amorphous GeSe, one N2 molecule; r2SCAN on r2SCAN+rVV10 geometries (remark: not checked against measurements; a learned potential made the glass; in some cells a lower path may be missing, or the top is approximate, as no saddle converged, or the barrier is only a lower bound for its path); median E_a for permeation (highest transition state on the easiest route through the glass vs. the free gas, n = 5 cells): 1.73 eV; median E_a for diffusion (highest transition state on the easiest route through the glass vs. the most stable site, n = 5 cells): 1.44 eV
amorphous TiSi2O6, one CO2 molecule, at one cell's bottleneck, in a ring of 3 Ti, 3 Si and 6 O atoms, centred 2.28 Å from the nearest atom of the undisturbed glass, closest contact O to O 2.58 Å; rev-vdW-DF2 on r2SCAN+rVV10 geometries (remark: not checked against measurements; a learned potential made the glass; for the intact gas, which may also react with the glass); bottleneck energy of the easiest permeation path through the glass, relative to the permeant in vacuum: 1.00 eV; bottleneck energy of the easiest diffusion path through the glass, relative to the most stable site: 1.45 eV
amorphous Sc2O3, one Ar atom, at one cell's bottleneck, in a ring of 4 Sc and 4 O atoms, centred 1.98 Å from the nearest atom of the undisturbed glass, closest contact Ar to O 2.38 Å; PBE0-D3(BJ) on r2SCAN+rVV10 geometries (remark: not checked against measurements; a learned potential made the glass; bonds of the glass change; a lower path may be missing); bottleneck energy of the easiest permeation path through the glass, relative to the permeant in vacuum: 5.14 eV; bottleneck energy of the easiest diffusion path through the glass, relative to the most stable site: 3.36 eV
normal-density amorphous SiO2 generated by bond switching, one HCl molecule, at one cell's bottleneck, in a ring of 9 Si and 9 O atoms, centred 1.92 Å from the nearest atom of the undisturbed glass, closest contact H to O 2.20 Å; r2SCAN on r2SCAN+rVV10 geometries (remark: not checked against measurements; the glass is a bond-switching model); bottleneck energy of the easiest permeation path through the glass, relative to the permeant in vacuum: 1.61 eV; bottleneck energy of the easiest diffusion path through the glass, relative to the most stable site: 1.81 eV
amorphous As2Se3, one N2 molecule, at one cell's bottleneck, centred 2.17 Å from the nearest atom of the undisturbed glass, closest contact N to As 2.96 Å; r2SCAN+rVV10 (remark: not checked against measurements; a learned potential made the glass; one of the path's saddles is unconfirmed, so the barrier may be too low; a lower path may be missing; the top is approximate, as no saddle converged); bottleneck energy of the easiest permeation path through the glass, relative to the permeant in vacuum: 0.95 eV; bottleneck energy of the easiest diffusion path through the glass, relative to the most stable site: 1.01 eV; ZPE-corrected minus uncorrected permeation barrier: 0.03 eV
amorphous-phase Hf2Si2O5N2, one H2 molecule, at one cell's bottleneck, in a ring of 3 Hf, 2 Si, 2 N and 3 O atoms, centred 1.61 Å from the nearest atom of the undisturbed glass, closest contact H to O 1.75 Å; PBE0-D3(BJ) on r2SCAN+rVV10 geometries (remark: not checked against measurements; a learned potential made the glass); bottleneck energy of the easiest permeation path through the glass, relative to the permeant in vacuum: 0.97 eV; bottleneck energy of the easiest diffusion path through the glass, relative to the most stable site: 1.12 eV
amorphous-phase MgAl2O4, one H2 molecule, at one cell's bottleneck, in a ring of 2 Al, 2 Mg and 4 O atoms, centred 1.18 Å from the nearest atom of the undisturbed glass, closest contact H to Mg 1.86 Å; r2SCAN on r2SCAN+rVV10 geometries (remark: not checked against measurements; a learned potential made the glass; bonds of the glass change); bottleneck energy of the easiest permeation path through the glass, relative to the permeant in vacuum: 1.65 eV; bottleneck energy of the easiest diffusion path through the glass, relative to the most stable site: 1.41 eV
amorphous-phase GeS2, one N2 molecule, at the bottleneck of one simulation cell, centered 2.39 Å from the nearest atom of the unperturbed glass, shortest guest–host contact N···S 2.88 Å; r2SCAN on r2SCAN+rVV10 geometries (remark: not checked against measurements; a learned potential made the glass; the top is approximate, as no saddle converged); bottleneck energy of the easiest permeation path through the glass, relative to the permeant in vacuum: 0.90 eV; bottleneck energy of the easiest diffusion path through the glass, relative to the most stable site: 0.85 eV
amorphous Zr2Al2O7, one Kr atom, at one cell's bottleneck, centred 0.98 Å from the nearest atom of the undisturbed glass, closest contact Kr to O 2.47 Å; r2SCAN+rVV10 (remark: not checked against measurements; a learned potential made the glass; bonds of the glass change; what the saddle joins is unconfirmed; the barrier is only a lower bound for its path; a lower path may be missing); bottleneck energy of the easiest permeation path through the glass, relative to the permeant in vacuum: 5.98 eV; bottleneck energy of the easiest diffusion path through the glass, relative to the most stable site: 4.05 eV; ZPE-corrected minus uncorrected permeation barrier: 0.03 eV
amorphous-phase Ta3N5, one He atom, at one cell's bottleneck, in a ring of 4 Ta and 4 N atoms, centred 1.66 Å from the nearest atom of the undisturbed glass, closest contact He to N 1.94 Å; rev-vdW-DF2 on r2SCAN+rVV10 geometries (remark: not checked against measurements; a learned potential made the glass); bottleneck energy of the easiest permeation path through the glass, relative to the permeant in vacuum: 1.97 eV
amorphous-phase Na2Si2O5, one He atom, at one cell's bottleneck, in a ring of 2 Na, 4 Si and 6 O atoms, centred 1.56 Å from the nearest atom of the undisturbed glass, closest contact He to Na 2.22 Å; rev-vdW-DF2 on r2SCAN+rVV10 geometries (remark: not checked against measurements; a learned potential made the glass; bonds of the glass change); bottleneck energy of the easiest permeation path through the glass, relative to the permeant in vacuum: 0.67 eV; bottleneck energy of the easiest diffusion path through the glass, relative to the most stable site: 0.68 eV
amorphous-phase La2Si2O7, one H2O molecule, at one cell's bottleneck, in a ring of 2 La, 3 Si and 5 O atoms, centred 1.29 Å from the nearest atom of the undisturbed glass, closest contact H to O 1.82 Å; rev-vdW-DF2 on r2SCAN+rVV10 geometries (remark: not checked against measurements; a learned potential made the glass; bonds of the glass change; for the intact gas, which may also react with the glass; a lower path may be missing); bottleneck energy of the easiest permeation path through the glass, relative to the permeant in vacuum: 0.81 eV
amorphous LaAlO3, one N2 molecule, at one cell's bottleneck, in a ring of 5 Al and 5 O atoms, centred 1.68 Å from the nearest atom of the undisturbed glass, closest contact N to O 2.39 Å; r2SCAN+rVV10 (remark: not checked against measurements; a learned potential made the glass; bonds of the glass change); bottleneck energy of the easiest permeation path through the glass, relative to the permeant in vacuum: 2.57 eV; bottleneck energy of the easiest diffusion path through the glass, relative to the most stable site: 1.97 eV; ZPE-corrected minus uncorrected permeation barrier: 0.07 eV
amorphous InGaZnO4, one Ne atom; r2SCAN+rVV10 (remark: not checked against measurements; a learned potential made the glass; in some cells a lower path may be missing, or the top is approximate, as no saddle converged); median E_a for permeation (highest transition state on the easiest route through the glass vs. the free gas, n = 5 cells): 2.39 eV; median ZPE-corrected permeation barrier over 5 cells, from the free gas to the highest point of the easiest path through the amorphous network: 2.43 eV; median E_a for diffusion (highest transition state on the easiest route through the glass vs. the most stable site, n = 5 cells): 1.91 eV; zero-point-corrected migration barrier (maximum along the most favorable pathway through the glass, referenced to the deepest site, median of 5 simulation cells): 1.91 eV
amorphous-phase Ta2O5, one Kr atom, at one cell's bottleneck, in a ring of 6 Ta and 6 O atoms, centred 1.66 Å from the nearest atom of the undisturbed glass, closest contact Kr to O 2.50 Å; PBE0-D3(BJ) on r2SCAN+rVV10 geometries (remark: not checked against measurements; a learned potential made the glass; bonds of the glass change; one of the path's saddles is unconfirmed, so the barrier may be too low); bottleneck energy of the easiest permeation path through the glass, relative to the permeant in vacuum: 4.45 eV; bottleneck energy of the easiest diffusion path through the glass, relative to the most stable site: 3.34 eV
amorphous Si44O66 cell representing SiOₓ at x = 1.5, one He atom, at one cell's bottleneck, in a ring of 8 Si and 7 O atoms, centred 1.93 Å from the nearest atom of the undisturbed glass, closest contact He to O 2.25 Å; PBE0-D3(BJ) on r2SCAN+rVV10 geometries (remark: not checked against measurements; the glass is a bond-switching model); bottleneck energy of the easiest permeation path through the glass, relative to the permeant in vacuum: 0.48 eV; bottleneck energy of the easiest diffusion path through the glass, relative to the most stable site: 0.53 eV